DFT-HSE06 predicts that the vacancy-Mg pair (v(B)–Mg(B)) in zinc-blende boron nitride (charge -1, spin 1/2, about C1 symmetry, nucleus: N with 3 B at 1.51 to 1.53 Å, with the most spin) (remark: the ground state is unsure) has a net p spin on the atom (in its PAW sphere) of 0.436 electrons. DFT-HSE06 gives the P-Hf pair (P(Si)–Hf(Si)) in quartz (silica) (P3_221) (charge 0, spin 1/2, about C1 symmetry, nucleus: O with 1 P at 1.60 Å and 1 Si at 1.64 Å, 1.6 Å from the atom with the most spin) (remark: this charge is never the stable one) a net p spin on the atom (in its PAW sphere) of 0.023 electrons. DFT-HSE06 gives Al-site Rh in alpha-alumina (R-3c) (charge +2, spin 1, about C1 symmetry, nucleus: O with 3 Al at 1.89 to 2.06 Å and 1 Rh at 1.90 Å, 1.9 Å from the atom with the most spin) a net p spin on the atom (in its PAW sphere) of 0.142 electrons. DFT-HSE06 predicts that Mg on Hf's site next to Nb on Hf's site in monoclinic HfO2 (P21/c) (charge 0, spin 1/2, about C1 symmetry, nucleus: O with 2 Hf at 2.00 to 2.01 Å and 1 Mg at 2.11 Å, 2.72 Å from the atom with the most spin) (remark: this charge is never the stable one) has a net p spin on the atom (in its PAW sphere) of 0.033 electrons. DFT-HSE06 gives the vacancy-Ti pair (v(Mg)–Ti(Mg)) in B1 magnesium oxide (charge -1, spin 1/2, about Cs symmetry, nucleus: O with 1 Ti at 1.95 Å and 4 Mg at 2.01 to 2.15 Å, 1.95 Å from the atom with the most spin) a net p spin on the atom (in its PAW sphere) of -0.009 electrons. DFT-HSE06 gives Ir on Ti's site in tetragonal SrTiO3 (I4/mcm) (charge 0, spin 1/2, about C1 symmetry, nucleus: O with 1 Ti at 1.94 Å, 1 Ir at 1.97 Å and 2 Sr at 2.67 to 2.70 Å, 1.97 Å from the atom with the most spin, mean of 2 alike) (remark: some of the distortion may be the host's own) a net p spin on the atom (in its PAW sphere) of 0.051 electrons. DFT-HSE06 predicts that Sn-site Mn in tetragonal rutile tin dioxide (charge 0, spin 3/2, about D2h symmetry, nucleus: O with 1 Mn at 1.94 Å and 2 Sn at 2.08 to 2.09 Å, 1.94 Å from the atom with the most spin, mean of 4 alike) has a net p spin on the atom (in its PAW sphere) of -0.023 electrons. DFT-HSE06 gives the N-Al pair (N(O)–Al(Zr)) in monoclinic zirconia (charge -1, spin 1/2, on the O site with 3 Zr at a mean 2.09 Å, about C1 symmetry, nucleus: N with 1 Al at 2.00 Å and 2 Zr at 2.20 to 2.22 Å, part of the defect and with the most spin) (remark: this charge is never the stable one) a net p spin on the atom (in its PAW sphere) of 0.530 electrons.